Simulation summary

| Crystal | Symmetry | Case | Method | Remark | Result |
|---|---|---|---|---|---|
| CuIn5 | P4/mmm | - | BEEF-vdW | doubtful | D(E) averaged from about 0.2 eV below to about 0.2 eV above EF 0.454 states/eV per atom |
| NbF4 | I4/mmm | - | HSE06 | - | D(E) averaged from about 0.2 eV below to about 0.2 eV above EF 0.262 states/eV per atom |
| Hf2ReS3Se3 | Cm | - | HSE06 | - | D(E) averaged from about 0.2 eV below to about 0.2 eV above EF 0.104 states/eV per atom |
| Mn2Co3Au3 | Pmmm | keeping the Mn2Pd3Au3 lattice | LDA | - | D(E) averaged from about 0.2 eV below to about 0.2 eV above EF 1.188 states/eV per atom; DOS spin polarization near EF -62.66 %; max. atomic spin moment ms 3.482 μB |
| Ba2PtCu | R3m | -2.25% biaxial strain in the (0001) plane, other dimensions held | r2SCAN | - | D(E) averaged from about 0.2 eV below to about 0.2 eV above EF 0.908 states/eV per atom; mean Fermi velocity ⟨vF⟩ 3.133 10⁵ m/s; strain-induced change in total energy 9.995 meV per atom; direction-averaged in-plane stress σip (positive for tension) -1.921 GPa |
| TiNi4Au | F-43m | - | OFR2 | - | D(E) averaged from about 0.2 eV below to about 0.2 eV above EF 0.635 states/eV per atom |
| CaRh5 | P6/mmm | - | PBEsol | - | D(E) averaged from about 0.2 eV below to about 0.2 eV above EF 1.432 states/eV per atom |
| FeCo4Pt | P6/mmm | [0001]–[11-20] shear strain: +4.5% | PBEsol | - | D(E) averaged from about 0.2 eV below to about 0.2 eV above EF 0.800 states/eV per atom; DOS spin polarization near EF -64.86 %; max. atomic spin moment ms 2.677 μB; strain-induced change in total energy 3.883 meV per atom; τ_shear 2.421 GPa |
| VMn3Se6 | R-3 | - | OFR2 | - | D(E) averaged from about 0.2 eV below to about 0.2 eV above EF 0.535 states/eV per atom; DOS spin polarization near EF 96.71 %; max. atomic spin moment ms 4.006 μB |
| MgHf3N4 | I4/mmm | - | WC | - | D(E) averaged from about 0.2 eV below to about 0.2 eV above EF 0.201 states/eV per atom |
| HfZr2S3Te3 | Cm | +2.4% (001) biaxial strain, out-of-plane dimension fixed | LDA | - | D(E) averaged from about 0.2 eV below to about 0.2 eV above EF 0.173 states/eV per atom |
| RuCo3GeSi3 | R3 | -2% equibiaxial strain in (0001) | r2SCAN | - | D(E) averaged from about 0.2 eV below to about 0.2 eV above EF 0.330 states/eV per atom; DOS spin polarization near EF -56.35 %; max. atomic spin moment ms 0.417 μB |